Computed values

Calculations on a Ga atom (bonded to 4 O; 2.99 Å from the defect) at an O vacancy holding one H (charge +1; as H on metal; the missing O was bonded to 3 In and 1 Zn; nearest metals Zn at 2.1 Å, In at 2.1 Å, In at 2.6 Å, In at 2.8 Å and Ga at 3.0 Å) in InGaZnO₄ with an amorphous structure with DFT-r2SCAN (remark: not checked against measurements; a learned potential made the glass; the structure isn't a minimum in HSE06; without the cell's charged background, about 0.2 eV higher per unit of positive charge; with the core hole its sign may differ) yield a ΔEB(Ga 1s, initial state) with respect to the pristine-film Ga average of 0.01 eV and an initial-state Ga 1s core-level binding energy shift relative to the same atom in the defect-free structure of 0.04 eV.